formula, case, functional, remark, log10 of k in 1/s for the activated step at a temperature of 400 °C, log10 of k in 1/s for the activated step at a temperature of 600 °C, log10 of k in 1/s for the activated step at a temperature of 800 °C, log10 of k in 1/s for the activated step at a temperature of 1000 °C
otherwise clean Si(001)-2×1 with rebonded SB steps, "reaction SiH2Cl* → SiH2* + Cl* (decomposition of an adsorbed fragment; the group's Cl moves to a surface Si atom that is three or more bonds from its site, and its Si atom bonds to a surface Si atom that is bonded to its site) at two neighbouring rebonded atoms at a step's foot (Si-SiH2Cl and Si-Cl), 4.73 nm² cell", transition-state theory on rev-vdW-DF2//r2SCAN+rVV10, "r2SCAN+rVV10 missed its lab check on barriers; a bare dimer is flat rather than buckled in some state; its electronic state is in doubt; the steps were kept buckled, though a level form with spins is lower in some methods", 6.1, 7.7, 8.7, 9.4